formula; space group; functional; result
Ra3NpO6; C2/m; hybrid DFT (HSE06); theoretical lowest direct bandgap 4.00 eV
Ca2MnN2; C2/m; DFT (r2SCAN); average volume per atom 15.6 A^3/atom